First-principles data

ωB97M-V/SMD//B3LYP-D4 predicts that the intermediate in the aqueous cleavage of the Si-N bond of SiH-NH at a corner of the cage Si4(NH)6, whose other corners bear H (a cluster model of silicon nitride) by HF (3 further explicit waters, etchant at 1 mol/L, associative path; at this point: adduct) has a Wiberg bond order (WBO) of the silicon–nitrogen bond to the leaving group of 0.30, an IAO net charge q(Si) of the central atom of 1.54 e, an IAO charge q(N) of the leaving atom of -0.97 e and a Si-F WBO (newly formed bond) of 0.49.